Ca₂CuMo (space group Immm) by r2SCAN meta-GGA (remark: the magnetic order is undecided) -> highest magnetic moment on any atom 0.09 μ_B, μ_0M_s 0.00 T, spin polarization ratio at the Fermi energy (absolute value) 1 %
AcFeO₆SrTa (space group P1̄) by r²SCAN+U -> highest magnetic moment on any atom 3.46 μ_B, μ_0M_s 0.00 T, ferromagnetic stabilization energy relative to the lowest competing magnetic order -5.3 meV per magnetic atom
MnRe (space group Pmc2₁) by r2SCAN meta-GGA -> highest magnetic moment on any atom 3.44 μ_B, μ_0M_s 0.00 T, spin polarization ratio at the Fermi energy (absolute value) 0.00 %, ferromagnetic stabilization energy relative to the lowest competing magnetic order -136 meV per magnetic atom
N₃TiV₂ (space group Immm) by r2SCAN meta-GGA -> highest magnetic moment on any atom 1.30 μ_B, μ_0M_s 0.00 T, spin polarization ratio at the Fermi energy (absolute value) 0.00 %, ferromagnetic stabilization energy relative to the lowest competing magnetic order -185 meV per magnetic atom
Ni₂O₅PdSn (space group C2/c) by r²SCAN+U+rVV10 -> highest magnetic moment on any atom 1.63 μ_B, μ_0M_s 0.00 T, spin polarization ratio at the Fermi energy (absolute value) 0.00 %, ferromagnetic stabilization energy relative to the lowest competing magnetic order -21 meV per magnetic atom
Mn₅Nb₂Ti₃ (space group Cmcm) by r2SCAN meta-GGA -> highest magnetic moment on any atom 2.85 μ_B, μ_0M_s 0.26 T, spin polarization ratio at the Fermi energy (absolute value) 9 %
FeK₄Te₃ (space group Cmc2₁) by r2SCAN meta-GGA -> highest magnetic moment on any atom 3.43 μ_B, μ_0M_s 0.00 T, ferromagnetic stabilization energy relative to the lowest competing magnetic order -9 meV per magnetic atom
Co4Rh (space group I4/m) by r2SCAN meta-GGA -> highest magnetic moment on any atom 2.05 μ_B, μ_0M_s 1.72 T, spin polarization ratio at the Fermi energy (absolute value) 63 %, ferromagnetic stabilization energy relative to the lowest competing magnetic order 241 meV per magnetic atom
AlCrFeScTe₆ (space group Cm) by r²SCAN+rVV10 -> highest magnetic moment on any atom 3.38 μ_B, μ_0M_s 0.12 T, ferromagnetic stabilization energy relative to the lowest competing magnetic order -107 meV per magnetic atom
CaFeMgTe₃ (space group Cc) by r2SCAN meta-GGA -> highest magnetic moment on any atom 3.38 μ_B, μ_0M_s 0.00 T, ferromagnetic stabilization energy relative to the lowest competing magnetic order -29 meV per magnetic atom
CrCuMgTe₃ (space group P3m1) by r²SCAN+rVV10 (remark: the magnetic order is undecided) -> highest magnetic moment on any atom 3.61 μ_B, spin polarization ratio at the Fermi energy (absolute value) 58 %
F₆MnSr (space group R3̄) by r2SCAN meta-GGA (remark: the magnetic order is undecided) -> highest magnetic moment on any atom 2.43 μ_B, μ_0M_s 0.36 T, ferromagnetic stabilization energy relative to the lowest competing magnetic order 0.0 meV per magnetic atom
Co2NiB2 (space group C2/m) by r2SCAN meta-GGA -> highest magnetic moment on any atom 1.10 μ_B, μ_0M_s 0.00 T, spin polarization ratio at the Fermi energy (absolute value) 0.00 %, ferromagnetic stabilization energy relative to the lowest competing magnetic order -11.8 meV per magnetic atom
B₂Fe₂Th (space group I4/mmm) by r2SCAN meta-GGA -> highest magnetic moment on any atom 1.58 μ_B, μ_0M_s 0.00 T, spin polarization ratio at the Fermi energy (absolute value) 0.00 %, ferromagnetic stabilization energy relative to the lowest competing magnetic order -16 meV per magnetic atom
Al₃FeO₆ (space group P6̄m2) by r²SCAN+rVV10 -> highest magnetic moment on any atom 3.40 μ_B, μ_0M_s 0.00 T, ferromagnetic stabilization energy relative to the lowest competing magnetic order -504 meV per magnetic atom
Fe2Pd3CuZn2Al4 (space group P-3m1) by r2SCAN meta-GGA -> highest magnetic moment on any atom 2.08 μ_B, μ_0M_s 0.00 T, spin polarization ratio at the Fermi energy (absolute value) 0.00 %, ferromagnetic stabilization energy relative to the lowest competing magnetic order -65.4 meV per magnetic atom
LaO₂₄Sr₇Ti₂V₆ (space group P4mm) by r2SCAN meta-GGA (remark: the magnetic order is undecided) -> highest magnetic moment on any atom 0.95 μ_B, μ_0M_s 0.00 T, spin polarization ratio at the Fermi energy (absolute value) 0.00 %, ferromagnetic stabilization energy relative to the lowest competing magnetic order -2 meV per magnetic atom
Ba₂C₃CaY₂ (space group P2₁/m) by r2SCAN meta-GGA -> highest magnetic moment on any atom 0.10 μ_B, μ_0M_s 0.00 T, spin polarization ratio at the Fermi energy (absolute value) 0.00 %
BiV2O5 (space group P21/c) by r²SCAN+U -> highest magnetic moment on any atom 1.44 μ_B, μ_0M_s 0.00 T, ferromagnetic stabilization energy relative to the lowest competing magnetic order -14 meV per magnetic atom
CrTeI (space group P21/m) by r²SCAN+rVV10 -> highest magnetic moment on any atom 3.22 μ_B, μ_0M_s 0.00 T, ferromagnetic stabilization energy relative to the lowest competing magnetic order -5 meV per magnetic atom
Fe₁₄MgNi₁₀O₃₂ (space group C2/m) by r2SCAN meta-GGA -> highest magnetic moment on any atom 3.85 μ_B, μ_0M_s 0.00 T, ferromagnetic stabilization energy relative to the lowest competing magnetic order -254 meV per magnetic atom
C₂O₆Ta (space group C2/m) by r²SCAN+rVV10 -> highest magnetic moment on any atom 0.42 μ_B, μ_0M_s 0.10 T, spin polarization ratio at the Fermi energy (absolute value) 100 %
Co₂CrNb (space group P4/mmm) by r2SCAN meta-GGA -> highest magnetic moment on any atom 2.64 μ_B, μ_0M_s 1.11 T, spin polarization ratio at the Fermi energy (absolute value) 73 %, ferromagnetic stabilization energy relative to the lowest competing magnetic order 77 meV per magnetic atom
B₃Ta₅ (space group P2/m) by r2SCAN meta-GGA (remark: the magnetic order is undecided) -> highest magnetic moment on any atom 0.20 μ_B, μ_0M_s 0.00 T, spin polarization ratio at the Fermi energy (absolute value) 0.00 %, ferromagnetic stabilization energy relative to the lowest competing magnetic order -2 meV per magnetic atom
Mn₁₆Nb₇Sn₈Ta (space group Fm3̄m) by r2SCAN meta-GGA -> highest magnetic moment on any atom 3.50 μ_B, μ_0M_s 0.96 T, spin polarization ratio at the Fermi energy (absolute value) 34 %, ferromagnetic stabilization energy relative to the lowest competing magnetic order 174 meV per magnetic atom
NTiY (space group P3̄) by r2SCAN meta-GGA (remark: the magnetic order is undecided) -> highest magnetic moment on any atom 0.21 μ_B, μ_0M_s 0.04 T, spin polarization ratio at the Fermi energy (absolute value) 18 %, ferromagnetic stabilization energy relative to the lowest competing magnetic order -3 meV per magnetic atom
Ni₂Pd₄Sc (space group Cmmm) by r2SCAN meta-GGA (remark: the magnetic order is undecided) -> highest magnetic moment on any atom 0.87 μ_B, μ_0M_s 0.21 T, spin polarization ratio at the Fermi energy (absolute value) 54 %, ferromagnetic stabilization energy relative to the lowest competing magnetic order 0.0 meV per magnetic atom
As₂Ca₂Fe₂LaLuN₆Nb₂SSr (space group I4mm) by r2SCAN meta-GGA -> highest magnetic moment on any atom 2.84 μ_B, μ_0M_s 0.00 T, spin polarization ratio at the Fermi energy (absolute value) 0.00 %, ferromagnetic stabilization energy relative to the lowest competing magnetic order -333 meV per magnetic atom
Br₂MoO (space group C2/m) by r²SCAN+U+rVV10 -> highest magnetic moment on any atom 1.52 μ_B, μ_0M_s 0.00 T, ferromagnetic stabilization energy relative to the lowest competing magnetic order -12 meV per magnetic atom
AsSr₂ (space group R3̄m) by r²SCAN+rVV10 (remark: the magnetic order is undecided) -> highest magnetic moment on any atom 0.07 μ_B, μ_0M_s 0.07 T, spin polarization ratio at the Fermi energy (absolute value) 39 %
GeNiO₅Pt (space group P3̄) by r²SCAN+U (remark: the magnetic order is undecided) -> highest magnetic moment on any atom 1.69 μ_B, μ_0M_s 0.10 T, ferromagnetic stabilization energy relative to the lowest competing magnetic order -1 meV per magnetic atom
Y4MnN5 (space group Pmmm) by r2SCAN meta-GGA -> highest magnetic moment on any atom 2.47 μ_B, μ_0M_s 0.03 T, spin polarization ratio at the Fermi energy (absolute value) 46 %, ferromagnetic stabilization energy relative to the lowest competing magnetic order -116 meV per magnetic atom